DFT results

Calculations on double perovskite Sr2CdTeO6 with r2SCAN meta-GGA yield a shear modulus of 52.8 GPa, a Young's modulus of 139 GPa, a Poisson ratio of 0.32, a density of 6.16 g/cm³, a hydrostatic bulk modulus of 128 GPa and a universal anisotropy index of 0.15.

Calculations on FrRb2PtO4 [Immm] with r²SCAN shifted to the HSE06 gap yield a refractive index at long wavelengths of 2.07, an electronic permittivity of 4.31, a refractive index at 589 nm of 2.40, a birefringence at long wavelengths of 0.544, a birefringence at 589 nm of 0.840 and an onset of direct absorption at 1 per μm of 2.24 eV.